We ran r²SCAN on a (110) slab of B2 FeCo and found that its specific surface energy is 2.67 J m⁻².
We ran r²SCAN+rVV10 on a (0001) slab of rhombohedral HgCd3Se8 (R-3, rhombohedral) (remark: may be polar) and found that its specific surface energy is 0.49 J m⁻².
When the (211) surface of Au2S (Pn-3m) is calculated with r²SCAN, the specific surface energy is 0.55 J m⁻².
When a (011) slab of monoclinic Cu4B4TeSe7 (P2, monoclinic) is calculated with r²SCAN, the specific surface energy is 0.27 J m⁻².
When a (0001) slab of rhombohedral thallium arsenic selenide (R3m, rhombohedral) is calculated with r²SCAN+rVV10, the specific surface energy is 0.32 J m⁻².
When a (101) slab of tetragonal Hf2Ni2Sn (P4_2/mnm, tetragonal) (another termination, nonmagnetic calculation) is calculated with r²SCAN, the specific surface energy is 1.81 J m⁻².
We ran r²SCAN on a (011) slab of orthorhombic CaTi2O5 (Pmmn, orthorhombic) and found that its specific surface energy is 0.99 J m⁻².
When a (101) slab of tetragonal ZnCoS2 (P-4m2, tetragonal) is calculated with PBEsol (remark: may be polar), the specific surface energy is 0.84 J m⁻².
When a (100) slab of tetragonal Li2Ti3Pt2AuIn3 (I-4m2, tetragonal) is calculated with r²SCAN, the specific surface energy is 1.65 J m⁻².
When the (100) surface of CsLaCuTe3 (Cmcm) is calculated with r²SCAN+rVV10, the specific surface energy is 0.46 J m⁻².
We ran r²SCAN+rVV10 on the (211) surface of Re2SeS3 (Imm2) (remark: may be polar) and found that its specific surface energy is 1.20 J m⁻².
We ran r²SCAN+rVV10 on a (311) slab of cubic mercury indium selenide (Fd-3m, cubic) and found that its specific surface energy is 0.48 J m⁻².
When a (11-20) slab of rhombohedral Li2InAl (R-3m, rhombohedral) is calculated with r²SCAN, the specific surface energy is 0.69 J m⁻².
We ran r²SCAN+rVV10 on a (01-12) slab of rhombohedral TlNbI6 (R3, rhombohedral) (remark: may be polar) and found that its specific surface energy is 0.19 J m⁻².
We ran r²SCAN+rVV10 on the (0001) surface of TlYSe2 (R-3m) (another cut) (remark: may be polar) and found that its specific surface energy is 0.85 J m⁻².
When the (110) surface of HfZrO (Cmmm) is calculated with r²SCAN, the specific surface energy is 1.69 J m⁻².
When a (10-13) slab of trigonal LiZrSe2 (P-3m1, trigonal) is calculated with r²SCAN, the specific surface energy is 0.49 J m⁻².
When a (10-1) slab of monoclinic Lu2Sc4SiS5 (C2/m, monoclinic) is calculated with r²SCAN, the specific surface energy is 0.71 J m⁻².
When a (01-12) slab of trigonal YCuZnAs2 (P3m1, trigonal) is calculated with r²SCAN, the specific surface energy is 0.67 J m⁻².
We ran PBEsol on the (114) surface of V2Mo3H (I-4m2) and found that its specific surface energy is 3.03 J m⁻².
When the (102) surface of TlPO3 (P212121) is calculated with r²SCAN, the specific surface energy is 0.20 J m⁻².
We ran r²SCAN on a (331) slab of cubic NaLi2Ga (Fm-3m, cubic) and found that its specific surface energy is 0.55 J m⁻².
We ran r²SCAN on a (110) slab of tetragonal TiOsIr2 (P4/mmm, tetragonal) and found that its specific surface energy is 2.92 J m⁻².
In the lab, InAs (F-43m) shows a surface energy of 0.43 J/m² (single crystal, (110) face, indentation). When a (100) slab of rock salt indium(III) arsenide is calculated with r²SCAN, the specific surface energy is 0.42 J m⁻².
We ran r²SCAN on a (24-1) slab of monoclinic Ag2AuGe2Si3P6 (Cm, monoclinic) (remark: may be polar) and found that its specific surface energy is 1.02 J m⁻².
We ran r²SCAN on a (121) slab of orthorhombic Mo2Ir3B5 (Imm2, orthorhombic) and found that its specific surface energy is 2.76 J m⁻².
We ran r²SCAN+rVV10 on the (041) surface of YGe2Si (Cmcm) and found that its specific surface energy is 1.09 J m⁻².
We ran r²SCAN on the (41-50) surface of K4Zn7Sn6Sb10 (R3m) (remark: perhaps lowered by a distortion) and found that its specific surface energy is 0.44 J m⁻².
When a (001) slab of tetragonal NaBiSe2 (P4_12_12, tetragonal) is calculated with r²SCAN+rVV10, the specific surface energy is 0.39 J m⁻².
When a (0001) slab of trigonal Bi2AsTe2SI3 (P3m1, trigonal) is calculated with r²SCAN+rVV10, the specific surface energy is 0.13 J m⁻².
When a (001) slab of tetragonal Ti4ON4 (I4/m, tetragonal) is calculated with PBEsol, the specific surface energy is 1.33 J m⁻².
When a (151) slab of orthorhombic Fe2Pt3 (Fdd2, orthorhombic) is calculated with r²SCAN, the specific surface energy is 1.78 J m⁻².